crystal; symmetry; system; method; remark; isotropic part of the ²⁹Si hyperfine tensor [MHz]; A_dip(²⁹Si) (A∥ = A_iso + 2A_dip) [MHz]
Si-I; -; Ga_Si-Sn_Si complex, charge 0, spin 1/2, about C3v symmetry, nucleus: Si with 4 Si at 2.35 to 2.36 Å, 7.74 Å from the atom with the most spin, mean of 3 alike; DD-PBE0 on HSE06 geometries; "probably depends on the cell's size; the isotropic part lacks core polarization"; -2.37; -1.67
4H-SiC; P63mc; P on Si's site next to interstitial O, 4H polytype, charge 0, spin 1/2, on the hexagonal site of Si, about Cs symmetry, nucleus: Si with 4 C at 1.88 to 1.90 Å, 2.71 Å from the atom with the most spin, mean of 2 alike; r2SCAN on HSE06 geometries; "this charge is never the stable one; the isotropic part lacks core polarization"; -29.7; -0.68
β-Si3N4; P63/m; Si_N-V_N complex, charge +1, spin 1/2, on the N site with 3 Si at a mean 1.73 Å and the N site with 3 Si at a mean 1.74 Å, about C1 symmetry, nucleus: Si with 3 N at 1.73 to 1.74 Å, 3.02 Å from the atom with the most spin; HSE06 hybrid DFT; the isotropic part lacks core polarization; -302; -24.3